First-principles data

| Formula | System | Functional | Remark | 298 K enthalpy referenced to the isolated reactants [kJ/mol] |
|---|---|---|---|---|
| the product complex of the gas-phase abstraction MoH2(EtCp)2 + O → MoH(EtCp)2 + OH | triplet | PBE0-D3(BJ)//ωB97X-D3(BJ) | not checked against measurements | -355.0 |
| pre-reactive complex for the protonolysis reaction Ta(CH3)(NH2)2Cl2 + NH3 → Ta(NH2)3Cl2 + CH4 in the gas phase | singlet spin state | ωB97M-V//ωB97X-D3(BJ) | not checked against measurements | -83.0 |
| the reactant complex of the gas-phase protolysis Ti(CH3)Cl3 + HN(CH3)2 → Ti(N(CH3)2)Cl3 + CH4 | singlet | ωB97M-V//ωB97X-D3(BJ) | not checked against measurements | -72.5 |
| reactant complex of the gas-phase protolysis TaH3Cp2 + HCl → TaH2Cp2Cl + H2 | singlet spin state | PW6B95-D3(BJ)//ωB97X-D3(BJ) | not checked against measurements | -30.3 |
| ZrF3···SiCl3F product complex formed by gas-phase abstraction from ZrF4 by SiCl3 | total electron spin 1/2 | r2SCAN-D4//ωB97X-D3(BJ) | not checked against measurements | -18.9 |
| the reactant complex of the gas-phase protolysis BCl2OH + H2O → BCl(OH)2 + HCl | singlet | r2SCAN-D4//ωB97X-D3(BJ) | not checked against measurements | -33.6 |
| product complex of the gas-phase silylation W((CH3)3CN)2(N(CH3)2)2 + SiH4 → W((CH3)3CN)2(N(CH3)2)(SiH3) + HN(CH3)2 | singlet spin state | r2SCAN-D4//ωB97X-D3(BJ) | not checked against measurements | 11.1 |
| encounter complex for gas-phase conversion of WH3F3 and AlH3 into WH4F2 and AlH2F by ligand exchange | singlet spin state | ωB97M-V//ωB97X-D3(BJ) | not checked against measurements | -95.7 |